Calculated properties

SevenNet-0 (machine-learned potential) predicts that tetragonal MoMn$_{2}$Ga intermetallic [P4/mmm] has a ΔE$_{f}$ of -0.08 eV atom⁻¹.
DFT-PBEsol predicts that MoW2Ge3Si3 [Amm2] has a ΔE$_{f}$ of -0.28 eV atom⁻¹.
optB86b-vdW gives SnTe5 [P2/m] (remark: doubtful: it includes the strain energy of another functional's geometry) a ΔE$_{f}$ of -0.06 eV atom⁻¹.
r2SCAN-L predicts that Ti2RhPtCuAgAl2 [I-4] (remark: doubtful: it includes the strain energy of another functional's geometry) has a ΔE$_{f}$ of -0.57 eV atom⁻¹.
rVV10 gives monoclinic tin zirconium bromide SnZrBr$_{6}$ [C2/m] a ΔE$_{f}$ of -1.44 eV atom⁻¹.
GAM predicts that H2V2O5 [C2/m] (remark: doubtful: it includes the strain energy of another functional's geometry) has a ΔE$_{f}$ of -1.56 eV atom⁻¹.
r2SCAN+SOC predicts that monoclinic beryllium zinc telluride BeZnTe$_{2}$ [Cm] (remark: doubtful: it includes the strain energy of another functional's geometry) has a ΔE$_{f}$ of -0.49 eV atom⁻¹.
DFT-PBEsol predicts that tetragonal ordered In$_{0.5}$Al$_{0.5}$Se [I4/mcm] has a ΔE$_{f}$ of -0.67 eV atom⁻¹.
PET-OMat-S (machine-learned potential) predicts that tetragonal HfScNi$_{2}$Al$_{10}$ intermetallic [I4/mmm] has a ΔE$_{f}$ of -0.45 eV atom⁻¹.
BEEF-vdW gives monoclinic Bi$_{3}$SbTe$_{2}$ [C2/c] (remark: doubtful: it includes the strain energy of another functional's geometry) a ΔE$_{f}$ of 0.00 eV atom⁻¹.
rVV10 predicts that a two-dimensional (2D) nanosheet of monoclinic chromium manganese selenide CrMnSe$_{4}$ [P2/m] (1L) has a ΔE$_{f}$ of -0.33 eV atom⁻¹.
r2SCAN+SOC predicts that monoclinic In$_{2}$Ga$_{3}$P$_{4}$As [Cm] (remark: doubtful: it includes the strain energy of another functional's geometry) has a ΔE$_{f}$ of -0.43 eV atom⁻¹.
DFT (r2SCAN) gives PdNiZnIn [F-43m] a ΔE$_{f}$ of -0.32 eV atom⁻¹.
DFT (r2SCAN) gives Rb2Li2PbO4 [C2/m] a ΔE$_{f}$ of -1.58 eV atom⁻¹.
hybrid DFT (HSE06) predicts that tetragonal Pt$_{7}$Ga$_{2}$Sn intermetallic [I4/mmm] (remark: doubtful: it includes the strain energy of another functional's geometry) has a ΔE$_{f}$ of -0.58 eV atom⁻¹.
PET-OMat-S (machine-learned potential) gives tetragonal W$_{4}$CoCuAl$_{10}$ intermetallic [P4/mmm] a ΔE$_{f}$ of -0.10 eV atom⁻¹.
DFT (r2SCAN) predicts that tetragonal MoFe$_{4}$ intermetallic [I4/mmm] (remark: doubtful) has a ΔE$_{f}$ of 0.08 eV atom⁻¹.
TM predicts that MnCoS2 [P-4m2] (remark: doubtful: it includes the strain energy of another functional's geometry) has a ΔE$_{f}$ of -0.52 eV atom⁻¹.
DFT (r2SCAN) gives monoclinic Ag$_{2}$ZnAsSe$_{2}$S$_{2}$ [C2] a ΔE$_{f}$ of -0.24 eV atom⁻¹.
DFT-PBEsol predicts that orthorhombic Pd$_{6}$Au$_{5}$Al intermetallic [Immm] has a ΔE$_{f}$ of -0.28 eV atom⁻¹.
DFT (r2SCAN) gives orthorhombic Fe$_{2}$Pd$_{6}$Au intermetallic [Fmmm] a ΔE$_{f}$ of -0.14 eV atom⁻¹.
DFT (r2SCAN) predicts that rhombohedral lanthanum iridium arsenide LaIrAs$_{2}$ [R$\bar{3}$m] has a ΔE$_{f}$ of -1.05 eV atom⁻¹.
DFT (LDA) gives tetragonal LiMgBN$_{2}$ [I$\bar{4}$m2] (remark: doubtful: it includes the strain energy of another functional's geometry) a ΔE$_{f}$ of -1.14 eV atom⁻¹.
DFT (LDA) gives orthorhombic Sc$_{2}$SiSe [Cmcm] (remark: doubtful: it includes the strain energy of another functional's geometry) a ΔE$_{f}$ of -1.34 eV atom⁻¹.
DFT-PBEsol predicts that tetragonal zirconium nickel germanide ZrNi$_{2}$Ge$_{3}$ [I4/mmm] has a ΔE$_{f}$ of -0.56 eV atom⁻¹.
PET-MAD-S 1.6 (machine-learned potential) gives tetragonal Mg$_{2}$NbPd$_{3}$ intermetallic [P4/mmm] a ΔE$_{f}$ of -0.56 eV atom⁻¹.
TM predicts that monoclinic CdPSe$_{2}$S [C2/m] (remark: doubtful: it includes the strain energy of another functional's geometry) has a ΔE$_{f}$ of -0.38 eV atom⁻¹.
r2SCAN-L gives Mo2STe3 [Pm] (remark: doubtful: it includes the strain energy of another functional's geometry) a ΔE$_{f}$ of -0.44 eV atom⁻¹.
DFT (LDA) predicts that LaIr2 [Fd-3m] (remark: doubtful: it includes the strain energy of another functional's geometry) has a ΔE$_{f}$ of -0.67 eV atom⁻¹.
SOGGA predicts that Sc2CoGa [Fm-3m] (remark: not the ground state; doubtful: it includes the strain energy of another functional's geometry) has a ΔE$_{f}$ of -0.46 eV atom⁻¹.
optPBE-vdW gives monoclinic La$_{3}$NPBi [P2$_{1}$/m] (remark: doubtful: it includes the strain energy of another functional's geometry) a ΔE$_{f}$ of -1.37 eV atom⁻¹.
DFT-PBEsol gives Ta2Co3Ni3Al4 [I4/mmm] a ΔE$_{f}$ of -0.49 eV atom⁻¹.